Simulation summary

rev-vdW-DF2//r2SCAN+rVV10 gives the reaction Hf(NEtMe)4 → C12H31HfN4* + H* (by C-H scission; Hf(NEtMe)4 = tetrakis(ethylmethylamido)hafnium) at a full inhibitor layer of aniline (bound by aniline → C6H6N* + ½ H2; 2.7 per nm²) on bare W(110) surface (1.48 nm² cell) (remark: not checked against measurements; a product has no bond to the surface, and might desorb) a ΔE$_{rxn}$ (separated reactants → adsorbed products) of -0.14 eV.
optB88-vdW//r2SCAN+rVV10 predicts that bis(ethylcyclopentadienyl)ruthenium adsorbed on a full inhibitor layer of (dimethylamino)dimethyl(octyl)silane (bound by SiMe2(nOct)(NMe2) → SiC12H28N* + ½ H2; 1.1 per nm²) on bare TiN(100) (1.78 nm² cell) (remark: not checked against measurements; its electronic state is in doubt) has an adsorption energy of the intact molecule, negative when bound of -0.82 eV.
transition-state theory on HSE06-D3(BJ)//r2SCAN+rVV10 predicts that the reaction Ru(tmm)(CO)3 → RuC7H6O3* (in which its C bonds to the surface's O; Ru(tmm)(CO)3 = tricarbonyl(trimethylenemethane)ruthenium) on bare amorphous Al2O3 (1.11 nm² cell, gas at 10 Pa) (remark: r2SCAN+rVV10 missed its lab check on sticking probabilities; one patch of a glass that a learned potential made; the adsorbed molecule has a nearly broken bond; with estimated vibrations) has a log10 of the rate constant from the adsorbed state in s⁻¹ at 250 °C of 6.3.
r2SCAN+rVV10 gives the reaction CoCp2 → C10H9Co* + H* (by C-H scission; CoCp2 = bis(cyclopentadienyl)cobalt) at a full inhibitor layer of aniline (bound by aniline → C6H6N* + ½ H2; 1.9 per nm²), less one molecule per cell, on bare Ru(0001) surface (1.57 nm² cell) (remark: not checked against measurements) a TS energy relative to separated reactants of -1.23 eV, an activation barrier from the adsorbed state of 0.34 eV, an increase in TS energy caused by the inhibitor, relative to the uninhibited surface, each at its best site of 0.38 eV and a ΔE$_{rxn}$ (separated reactants → adsorbed products) of -2.15 eV.